Simulation summary

According to r2SCAN+SOC, a (11-20)-oriented surface of rhombohedral MgSc2Au4In [R-3m] (7.0 Å thick) has an average DOS within approximately ±0.2 eV of the Fermi level of 0.503 states/eV per atom.

According to rigid-ion Morse (force field), a (10-11)-oriented surface of ilmenite-type ZnTiO3 [R-3] (8.4 Å thick) has a surface formation energy of 1.67 J/m^2.

According to rVV10, As substituting for Sb (site 1 of 3) in hexagonal Sb2Te [P-3m1] (1 in 24) has a ΔE_sub of 0.12 eV.

At the PET-OMat-S (machine-learned potential) level, orthorhombic VIn15 [Fmm2] (middle dopant pair) (remark: doubtful: the cell, or its vacuum, may be too small for this result) shows a defect–defect interaction energy (negative if attractive) of -0.318 eV.

At the DFT (LDA) level, SrNiCu2Ga4 [R-3m] shows an average DOS within approximately ±0.2 eV of the Fermi level of 0.361 states/eV per atom.

According to r2SCAN+D4+SOC, S substituting for Te (site 3 of 8) in MgCd7Te8 [Cm] (1 in 24) (remark: doubtful: it includes the strain energy of another functional's geometry) has a ΔE_sub of -0.43 eV.

At the r2SCAN+SOC level, the (100) surface of Ag2In3Sn2 [C2/m] (8.3 Å film) shows a work function of 4.06 eV.

According to optB88-vdW, a (100)-oriented surface of orthorhombic CaTiN2 [Pmmn] (7.2 Å thick) has a valence band maximum below the vacuum level of 3.89 eV.

At the PET-MAD-S 1.6 (machine-learned potential) level, tetragonal ScZr4N4 [I4/m] shows a lowest zone-center optical phonon frequency (negative if imaginary) of 178.9 cm⁻¹.

At the PET-OMat-S (machine-learned potential) level, monoclinic CoNiPtSi3 [Pm] shows a V/N of 12.6 Å³ per atom.

According to DFT (r2SCAN), neutral antisite Rh on the Mg sublattice in rhombohedral ordered Mg0.25Zn0.75Rh [R-3m] (32 atoms per supercell, pure elements as reference) has a formation energy of 1.50 eV.

At the MS-B86bl level, a Nb dopant on a Ta site (site 2 of 3) in monoclinic Li2Ta3N5 [C2/m] (8.33% Nb substitution) shows an average DOS within approximately ±0.4 eV of the Fermi level of 0.145 states/eV per atom.